DFT results

## KBrF₂ (R-3m, no. 166)
r2SCAN results
K-site Vzz: 2.97 ×10²¹ V/m²
potassium electric field gradient (EFG) asymmetry parameter: 0.00
magnitude of e²qQ/h at the K site: 4.32 MHz
highest K NQR frequency: 2.16 MHz
Br-site Vzz: 151 ×10²¹ V/m²
bromine electric field gradient (EFG) asymmetry parameter: 0.00

## DyVB₄ (Pbam, no. 55)
r2SCAN results
V-site Vzz: 5.56 ×10²¹ V/m²
vanadium electric field gradient (EFG) asymmetry parameter: 0.89
magnitude of e²qQ/h at the V site: 7.00 MHz
highest V NQR frequency: 1.37 MHz

## Ag3RhF6 (P21/c)
r2SCAN results
Rh-site Vzz: -0.87 ×10²¹ V/m²
rhodium electric field gradient (EFG) asymmetry parameter: 0.69

## SrMg₃Al (P2₁/m, no. 11)
r2SCAN results
Sr-site Vzz: 3.23 ×10²¹ V/m²
strontium electric field gradient (EFG) asymmetry parameter: 0.04
magnitude of e²qQ/h at the Sr site: 23.8 MHz
highest Sr NQR frequency: 3.97 MHz
Al-site Vzz: -0.85 ×10²¹ V/m²
aluminum electric field gradient (EFG) asymmetry parameter: 0.88

## Ba₂SrTc₂N₆ (C2/m, no. 12)
r2SCAN results
Ba-site Vzz: 6.91 ×10²¹ V/m²
barium electric field gradient (EFG) asymmetry parameter: 0.33
magnitude of e²qQ/h at the Ba site: 39.4 MHz
highest Ba NQR frequency: 20.1 MHz
Sr-site Vzz: -6.83 ×10²¹ V/m²
strontium electric field gradient (EFG) asymmetry parameter: 0.06

## ZnFe4F12 (C2/m)
r2SCAN+U results
Zn-site Vzz: 4.78 ×10²¹ V/m²
zinc electric field gradient (EFG) asymmetry parameter: 0.73
magnitude of e²qQ/h at the Zn site: 14.1 MHz
highest Zn NQR frequency: 3.90 MHz

## Pm₆NiSi₂S₁₄ (P3, no. 143)
r2SCAN results
Ni-site Vzz: 0.81 ×10²¹ V/m²
nickel electric field gradient (EFG) asymmetry parameter: 0.00
magnitude of e²qQ/h at the Ni site: 3.18 MHz
highest Ni NQR frequency: 1.59 MHz

## CsAuPo (Pmma, no. 51)
r2SCAN+rVV10 results
Cs-site Vzz: 6.54 ×10²¹ V/m²
cesium electric field gradient (EFG) asymmetry parameter: 0.78
magnitude of e²qQ/h at the Cs site: 0.542 MHz
highest Cs NQR frequency: 0.109 MHz
Po-site Vzz: -80.4 ×10²¹ V/m²
polonium electric field gradient (EFG) asymmetry parameter: 0.77

## CdGeAsP (I2₁2₁2₁, no. 24)
r2SCAN results
Cd-site Vzz: 4.80 ×10²¹ V/m²
cadmium electric field gradient (EFG) asymmetry parameter: 0.70
Ge-site Vzz: -0.25 ×10²¹ V/m²
germanium electric field gradient (EFG) asymmetry parameter: 0.54
magnitude of e²qQ/h at the Ge site: 1.17 MHz
highest Ge NQR frequency: 0.190 MHz

## Cd(BF₄)I (C2/m, no. 12)
r2SCAN+rVV10 results
Cd-site Vzz: 6.84 ×10²¹ V/m²
cadmium electric field gradient (EFG) asymmetry parameter: 0.42
B-site Vzz: -0.68 ×10²¹ V/m²
boron electric field gradient (EFG) asymmetry parameter: 0.32
magnitude of e²qQ/h at the B site: 0.663 MHz
highest B NQR frequency: 0.337 MHz

## Na₂UF₈ (I4/mmm, no. 139)
r2SCAN results
F-site Vzz: 8.13 ×10²¹ V/m²
fluorine electric field gradient (EFG) asymmetry parameter: 0.15

## Ba₂CuAu₆Bi (C2/m, no. 12)
r2SCAN results
Ba-site Vzz: 2.57 ×10²¹ V/m²
barium electric field gradient (EFG) asymmetry parameter: 0.74
magnitude of e²qQ/h at the Ba site: 14.7 MHz
highest Ba NQR frequency: 7.99 MHz
Cu-site Vzz: -3.82 ×10²¹ V/m²
copper electric field gradient (EFG) asymmetry parameter: 0.19

## Na₂PdCr₂O₈ (P-1, no. 2)
r2SCAN results
Na-site Vzz: -0.56 ×10²¹ V/m²
sodium electric field gradient (EFG) asymmetry parameter: 0.36
magnitude of e²qQ/h at the Na site: 1.40 MHz
highest Na NQR frequency: 0.715 MHz
Cr-site Vzz: 0.88 ×10²¹ V/m²
chromium electric field gradient (EFG) asymmetry parameter: 0.97

## La₂Ir₂Al₃ (C2/m, no. 12)
r2SCAN results
La-site Vzz: -20.0 ×10²¹ V/m²
lanthanum electric field gradient (EFG) asymmetry parameter: 0.53
magnitude of e²qQ/h at the La site: 99.6 MHz
highest La NQR frequency: 20.7 MHz

## LaHfN2 (R-3m)
r2SCAN results
La-site Vzz: -24.1 ×10²¹ V/m²
lanthanum electric field gradient (EFG) asymmetry parameter: 0.00
magnitude of e²qQ/h at the La site: 120 MHz
highest La NQR frequency: 25.7 MHz
Hf-site Vzz: 7.97 ×10²¹ V/m²
hafnium electric field gradient (EFG) asymmetry parameter: 0.00

## RaC₂O₄·H₂O (C2/m, no. 12)
r2SCAN results
C-site Vzz: 3.76 ×10²¹ V/m²
carbon electric field gradient (EFG) asymmetry parameter: 0.24